1. Al₃In₄Sb₄As₃ (Imm2), cell parameters taken from Ga₄Al₃Sb₄As₃: HSE12 calculated electronic band gap 1.55 eV
2. SnMoV₂ (Ama2), biaxially strained by -1.5% in the (010) plane: GGA-PBEsol calculated electronic band gap 0.00 eV
3. kesterite SnZnCu₂Se₄, biaxially strained by +1.5% in the (110) plane: HSE calculated electronic band gap 0.70 eV; vs experiment: unstrained SnZnCu2Se4 (kesterite, I-4): band gap = 1.0 eV (approximate value)
4. SnAg₂MgTe₄ (Aem2): PBE0-1/3 calculated electronic band gap 1.99 eV
5. VSn (P213), on the lattice of VGe: BEEF-vdW calculated electronic band gap 0.00 eV
6. ordered SnSe₀.₅Te₀.₅, two-dimensional crystal, biaxially strained in plane by -1.2%: GW (G0W0@r²SCAN) calculated electronic band gap 0.66 eV
7. In₄PdNi₃Sr₄ (Pm): GGA-PBEsol calculated electronic band gap 0.00 eV
8. NiPtTi₂Si₂ (R3m), +2.4% [11-20] uniaxial strain: LAK calculated electronic band gap 1.04 eV
9. Zr₂Pr₂O₅S₂ (I4/mmm), under an applied pressure of 10 GPa: HSE12 calculated electronic band gap 3.10 eV
10. HgCo₂RhSc₄ (R-3m): PBEsol+DMFT calculated electronic band gap 0.00 eV
11. MnRhSr₂N (P4/mmm): HSE calculated electronic band gap 0.00 eV
12. BaPt3Cu2 (P6/mmm), -2.4% uniaxial strain along [0001]: r²SCAN calculated electronic band gap 0.00 eV
13. Zr6PtSn (Pm-3): AM05 calculated electronic band gap 0.00 eV
14. cyclohexasulfur (S), under an applied pressure of 8 GPa: rev-vdW-DF2 calculated electronic band gap 1.32 eV; vs experiment: S (Fddd) at ambient pressure: band gap = 2.5 eV
15. Sr₂SiO₄ (I4/mmm): B3PW91 calculated electronic band gap 6.10 eV
16. CF4 (Cmc21): PBE0 calculated electronic band gap 12.49 eV